Q: What does PET-OMat-S (machine-learned potential) give for Y3Ga (space group Pm-3m)?
A: The formation enthalpy is -0.24 eV atom⁻¹.

Q: What does r2SCAN give for Al2CS (space group I-42d)?
A: The calculated energy band gap is 2.07 eV.

Q: What does DD-RSH-CAM give for pyrochlore Lu2Ti2O7 (space group Fd-3m) (+0.5% uniaxial strain along [001])?
A: The calculated energy band gap is 5.46 eV.

Q: What does optB88-vdW give for Pb2HgSeTe2 (space group Imm2)?
A: The average DOS within approximately ±0.2 eV of the Fermi level is 0.355 states/eV per atom.